Calculated properties

Formula  Space group  Case  Functional  Remark  Work function [eV]  experiment
(001)-oriented Zr2Ag surface  No. 139  12.1 Å film  LDA  -  4.01  -
(110)-oriented CoPt2Ni surface  No. 47  8.6 Å film  BLYP  -  4.75  -
NbRh  -  (110) slab, about 8 Å thick, with Ir for the outermost Rh  rSCAN  -  4.63  -
(110)-oriented B1 YBi surface  -  13.2 Å film  r2SCAN  -  3.83  -
(010)-oriented FeNiB2 surface  No. 26  7.8 Å film  PBEsol  -  5.17  -
(100)-oriented NbTi surface  No. 65  4.8 Å film  rev-vdW-DF2  -  3.77  -
(100)-oriented VReSi4 surface  No. 12  11.5 Å film  PBE  -  4.37  -
hcp Cu  P63/mmc  (11-20) surface, 7.7 Å film  PBE  -  4.42  Cu (Fm-3m): work function 4.5 eV (approximate)
(100)-oriented Ta3WN4 surface  No. 44  7.3 Å film  PBEsol  -  4.59  -
NiCu6  -  (001) slab, about 8 Å thick ({311} on the underlying cubic axes)  LDA  -  4.74  -
(0001)-oriented 2H-Au surface  -  21.9 Å film  PBEsol  doubtful: the k-mesh, or the interpolation on it, may be too coarse  5.35  Au (Fm-3m): work function 5.1 eV (approximate)
SnSeTe  -  point defect As_Se in a sheet, 25% As  PBEsol  doubtful  4.96  -
GeBiSbTe4  -  point defect As_Te (next to 3 Bi and 3 Sb) in a sheet, 25% As  PBE  doubtful  5.13  -
Au2AgSn  P-6m2  (11-20) surface, 8.4 Å film  PBEsol  -  4.27  -
(010)-oriented LaPt2GeSi surface  No. 25  6.5 Å film  r2SCAN  -  4.03  -
Hf2Au  -  (110) slab, about 9 Å thick, with Cu for the outermost Au  r2SCAN  -  3.78  -
(110)-oriented L10 TiAl surface  -  12.0 Å film  PBEsol  -  4.15  -
PbSn  Pmma  (100) surface, 9.5 Å film  PBE+SOC  -  4.03  -
(110)-oriented ordered Ta0.5Nb0.5C surface  No. 123  6.6 Å film  r2SCAN  -  3.39  -
(11-20)-oriented L11 PtAg surface  -  9.7 Å film  PBEsol  -  4.74  -
(100)-oriented AlSb surface  No. 119  5.4 Å film  rev-vdW-DF2  -  4.35  AlSb (zincblende, F-43m): work function 4.86 eV
(001)-oriented η-AuSn4 surface  No. 68  9.7 Å film  PBE  -  4.39  -
(100)-oriented CoNiGeSi surface  No. 4  9.0 Å film  LDA  -  4.75  -
(001)-oriented C54-TiSi2 surface  -  8.4 Å film  LDA  -  3.96  TiSi2 (Fddd): work function 4 eV (approximate mid-value of reported values)